Calculated properties

Q: What does r2SCAN meta-GGA give for BaSrPt2Ga2 (P-3m1)?
A: The formation energy is -0.9 eV per atom.

Task: estimate the DFT (PBEsol) result for monoclinic Mg$_2$Au$_3$AgHg$_3$ (Cm).
Answer: formation energy -0.2 eV per atom

Q: What does optB86b-vdW give for monoclinic ordered Hf$_{0.875}$Ti$_{0.125}$C (C2/m) (remark: doubtful: it includes the strain energy of another functional's geometry)?
A: The formation energy is -1.0 eV per atom.

Task: estimate the DFT (PBEsol) result for Co5Pd2 (C2/m).
Answer: formation energy 0.1 eV per atom

Task: estimate the PET-OMat-S (machine-learned potential) result for tetragonal MoCo$_8$ (I4/mmm).
Answer: formation energy 0.1 eV per atom

Task: estimate the r2SCAN meta-GGA result for Zr6ON3 (R3).
Answer: formation energy -1.8 eV per atom

Q: What does vdW-DF-cx give for triclinic ordered MgAs$_{1.75}$P$_{0.25}$ (P1) (remark: doubtful: it includes the strain energy of another functional's geometry)?
A: The formation energy is -0.2 eV per atom.

Task: estimate the SCAN+rVV10 result for rhombohedral Au$_2$GeSb (R$\bar{3}$m) (remark: doubtful: it includes the strain energy of another functional's geometry).
Answer: formation energy -0.1 eV per atom

Q: What does SevenNet-l3i5 (machine-learned potential) give for orthorhombic NiPt$_2$Ag$_5$ (Cmmm)?
A: The formation energy is 0.1 eV per atom.

Task: estimate the r2SCAN meta-GGA result for monoclinic Fr$_2$Na$_3$Br$_5$ (C2/m).
Answer: formation energy -1.9 eV per atom

Task: estimate the DFT (PBEsol) result for tetragonal Ta$_3$VW$_2$ (P4/mmm).
Answer: formation energy -0.1 eV per atom

Q: What does SCAN give for monoclinic Ba$_2$C$_2$Cl (C2/c) (remark: doubtful: it includes the strain energy of another functional's geometry)?
A: The formation energy is -1.0 eV per atom.

Q: What does SevenNet-l3i5 (machine-learned potential) give for cubic YAu$_5$ (F$\bar{4}$3m)?
A: The formation energy is -0.5 eV per atom.

Q: What does PET-OMAD-S (machine-learned potential) give for tetragonal MgAg$_2$SiTe$_4$ (I$\bar{4}$2m)?
A: The formation energy is -0.2 eV per atom.

Task: estimate the r2SCAN meta-GGA result for tetragonal hafnium germanate (I4$_1$/amd).
Answer: formation energy -2.9 eV per atom

In experiments on BaTiO3 (P4mm), the formation enthalpy is -394.8 kcal/mol.
Task: estimate the r2SCAN+D3(BJ) result for orthorhombic barium titanate (C222$_1$).
Answer: formation energy -3.5 eV per atom

Task: estimate the DFT (PBEsol) result for LaPbSbO6 (P312).
Answer: formation energy -1.9 eV per atom

Q: What does DFT-LDA give for monoclinic PtTaNbTe$_6$ (Cm) (remark: doubtful: it includes the strain energy of another functional's geometry)?
A: The formation energy is -0.4 eV per atom.

Q: What does MACE-MPA-0 (machine-learned potential) give for monoclinic Sr$_2$PbSn$_3$Se$_9$ (C2)?
A: The formation energy is -0.7 eV per atom.

Q: What does N12 give for AuPO4 (C2/c) (remark: doubtful: it relaxed to a cell whose proportions differ from the given one's by over 8%)?
A: The formation energy is -1.3 eV per atom.

Task: estimate the PET-OMAD-S (machine-learned potential) result for monoclinic Zr$_6$SiGe$_5$ (C2).
Answer: formation energy -0.9 eV per atom

Q: What does HSE06 hybrid DFT give for monoclinic Pt$_2$Ni$_5$ (C2/m) (remark: doubtful: it includes the strain energy of another functional's geometry)?
A: The formation energy is -0.2 eV per atom.

Q: What does rMS-RPBEl give for a two-dimensional structure of rhombohedral Sb$_2$S$_2$Te (R$\bar{3}$m) (layer number N = 1) (remark: doubtful: it includes the strain energy of another functional's geometry)?
A: The formation energy is -0.1 eV per atom.

Task: estimate the SevenNet-0 (machine-learned potential) result for ScZr3Cu4 (P4/mmm).
Answer: formation energy -0.2 eV per atom